DFT results

Within PBEsol on HSE06 geometries, the Zn–Ca complex (Zn$_\text{Ga}$–Ca$_\text{Ga}$) in Ga1 N1 (charge -1, spin 1/2, about Cs symmetry, nucleus: Ga with 4 N at 1.94 to 1.95 Å, 3.35 Å from the atom with the most spin) is found to have a C$_{Q}$(⁶⁹Ga) of 3.71 MHz and a Voronoi spin population of the atom of -0.001 electrons.
The Mg–Al complex (Mg$_\text{Ga}$–Al$_\text{Ga}$) in β-Ga$_{2}$O$_{3}$ (charge 0, spin 1/2, on the Ga site with 6 O at a mean 2.00 Å and the Ga site with 6 O at a mean 2.00 Å, about C1 symmetry, nucleus: Ga with 4 O at 1.81 to 1.93 Å, 1.93 Å from the atom with the most spin) was studied in DD-PBE0 on HSE06 geometries, where its C$_{Q}$(⁶⁹Ga) equals 35.6 MHz and its Voronoi spin population of the atom equals -0.006 electrons.
Within HSE, the O–Ga complex (O$_\text{C}$–Ga$_\text{Si}$) in 4H-SiC (P6$_{3}$mc) (4H polytype, charge 0, spin 1/2, on the hexagonal site of Si and the quasi-cubic site of C, about C1 symmetry, nucleus: Ga with 3 C at 1.96 Å and 1 O at 2.15 Å, part of the defect, 3.37 Å from the atom with the most spin) is found to have a C$_{Q}$(⁶⁹Ga) of 84.6 MHz, an asymmetry of the EFG tensor of 0.02, a Voronoi spin population of the atom of 0.036 electrons, an atomic s spin population ρ$_{s}$ (PAW sphere) of 0.002 electrons, a PAW-sphere p spin population of the atom of 0.016 electrons and a N$_{d}$↑ − N$_{d}$↓ in the atom's PAW sphere of 0.001 electrons.
Within PBEsol on HSE06 geometries, the vacancy–Ga complex (V$_\text{Al}$–Ga$_\text{Al}$) in Al1 N1 (charge -2, spin 1/2, about Cs symmetry, nucleus: Ga with 4 N at 1.91 to 1.95 Å, part of the defect, 1.92 Å from the atom with the most spin) is found to have a C$_{Q}$(⁶⁹Ga) of -15.1 MHz and a Voronoi spin population of the atom of 0.000 electrons.